First-principles data

| Compound | Theory | Remark | Result |
|---|---|---|---|
| Pm-3m Sc3InN(111) on Pbcm TlF(001) | r²SCAN+rVV10 | - | shortest interatomic distance across the interface 1.95 Å; interface dipole barrier 0.732 eV |
| cubic Ca3SnO(100) on a cubic SrS(100) substrate | r²SCAN+rVV10 | - | W_sep 0.741 J m⁻²; shortest interatomic distance across the interface 2.47 Å; interface dipole barrier 0.0622 eV |
| cubic Pt(100) on a tetragonal ZnP2(001) substrate | r²SCAN+rVV10 | this method failed a lab check: work of separation | W_sep 2.75 J m⁻² |
| film of In(101) on ζ-Fe2N-type V2C(111) | r²SCAN+rVV10 | - | W_sep 2.38 J m⁻²; work of adhesion Wad (at most 2γ_metal) 1.03 J m⁻²; Young contact angle θY 0 °; interface distance d_int 1.69 Å |
| monolayer GeI2 stacked on monolayer WSe2 | HSE06 with r²SCAN's spin-orbit shift | - | theoretical bandgap of WSe2 1.72 eV; theoretical bandgap of GeI2 2.66 eV |
| cubic Cr3Si(100) on an orthorhombic LaRh(010) substrate | r²SCAN+rVV10 | - | W_sep 2.54 J m⁻²; shortest interatomic distance across the interface 2.40 Å; Φ(Cr3Si) − Φ(LaRh) 1.23 eV |
| Fm-3m Na2Se(110) on Fddd InOF(011) | r²SCAN+rVV10 | - | W_sep 0.993 J m⁻²; shortest interatomic distance across the interface 2.18 Å; interface dipole barrier -0.917 eV |
| cubic ScPtSb(110)/TiO2(110) (P42/mnm) heterojunction | r²SCAN+rVV10 with HSE06 band edges | - | valence band offset ΔEv (positive if lower in TiO2) 3.29 eV; conduction band offset ΔEc (positive if lower in TiO2) 0.688 eV |
| I4/mcm CuAl2(110) on P63/mmc Ti3AlC2(0001) | r²SCAN+rVV10 | - | W_sep 3.60 J m⁻²; shortest interatomic distance across the interface 2.63 Å; Φ(CuAl2) − Φ(Ti3AlC2) -0.377 eV |
| monolayer LaOCl stacked on monolayer MoS2 | HSE06 with r²SCAN's spin-orbit shift | - | theoretical bandgap of MoS2 2.07 eV; theoretical bandgap of LaOCl 5.90 eV |
| tetragonal CuMnAs(001) on top of tetragonal Si3Ge(110) [diamond structure (100)] | r²SCAN+rVV10 with HSE06 band edges | this method failed a lab check: a barrier's change between two metals on one substrate | ΦBn 0.620 eV; ΦBp 0.205 eV |
| interface of CdSSe (Se content 81.25%) with In0.6875Ga0.3125P0.5Sb0.5 on a (110) GaSb substrate | HSE06 + SOC | - | valence band offset ΔEv (positive if lower in In0.6875Ga0.3125P0.5Sb0.5) -1.10 eV; theoretical bandgap of CdS0.1875Se0.8125 1.44 eV; theoretical bandgap of In0.6875Ga0.3125P0.5Sb0.5 0.565 eV |
| film of Zn(0001) on scheelite-type SrMoO4(001) | r²SCAN+rVV10 | this method failed a lab check: a work of adhesion's change between two substrates | W_sep 0.400 J m⁻²; work of adhesion Wad (at most 2γ_metal) 0.399 J m⁻²; Young contact angle θY 108 ° |
| orthorhombic RuAl2(101)/rhombohedral Al2O3(0001) heterojunction, lattice match 2 | r²SCAN+rVV10 with HSE06 band edges | - | valence band offset ΔEv (positive if lower in Al2O3) 4.17 eV; conduction band offset ΔEc (positive if lower in Al2O3) -3.43 eV |
| orthorhombic BaZnOS(010) on a monoclinic BiVO4(11-1) substrate | r²SCAN+rVV10 | - | W_sep 0.637 J m⁻²; shortest interatomic distance across the interface 2.55 Å; interface dipole barrier 0.806 eV |
| hexagonal MoS2(0001) on a tetragonal LaCuOS(001) substrate | r²SCAN+rVV10 | - | W_sep 0.796 J m⁻²; shortest interatomic distance across the interface 2.19 Å; interface dipole barrier 0.158 eV |
| orthorhombic Sb2S3(100) on an orthorhombic MoO3(100) substrate | r²SCAN+rVV10 | - | W_sep 0.203 J m⁻²; shortest interatomic distance across the interface 3.00 Å; interface dipole barrier -0.916 eV |
| film of Zn(0001) on Al2O3(11−20) (corundum type) | r²SCAN+rVV10 | this method failed a lab check: a work of adhesion's change between two substrates | W_sep 0.670 J m⁻²; work of adhesion Wad (at most 2γ_metal) 0.672 J m⁻²; Young contact angle θY 80.6 ° |
| cubic LiZnP(110)/cubic Si(110) heterojunction | r²SCAN+rVV10 with HSE06 band edges | - | valence band offset ΔEv (positive if lower in Si) -0.187 eV; conduction band offset ΔEc (positive if lower in Si) 0.549 eV |
| rhombohedral ZnPdF6(0001) on a hexagonal MoSe2(0001) substrate | r²SCAN+rVV10 | - | W_sep 0.458 J m⁻²; shortest interatomic distance across the interface 2.91 Å; interface dipole barrier 2.84 eV |
| tetragonal AgInTe2(001) on a tetragonal CuGaSe2(110) substrate | r²SCAN+rVV10 | - | W_sep 0.463 J m⁻²; shortest interatomic distance across the interface 2.55 Å; interface dipole barrier 0.419 eV |
| cubic BeS(110) on a trigonal La2O3(0001) substrate | r²SCAN+rVV10 | - | W_sep 1.31 J m⁻²; shortest interatomic distance across the interface 1.57 Å; interface dipole barrier 2.12 eV |
| InOCl on ZrSeS | r²SCAN+rVV10 with HSE06 band edges | this method failed a lab check: barrier for holes | valence band offset ΔEv (positive if lower in InOCl) 2.43 eV |
| orthorhombic AlInN2(010) [wurtzite (10-10)]/cubic Li2O(111) heterojunction | r²SCAN+rVV10 with HSE06 band edges | - | valence band offset ΔEv (positive if lower in Li2O) 1.56 eV; conduction band offset ΔEc (positive if lower in Li2O) -2.60 eV |